First-principles data

compound	symmetry	theory	calculated energy band gap [eV]
RuAlO3	#221	r2SCAN+SOC	0.0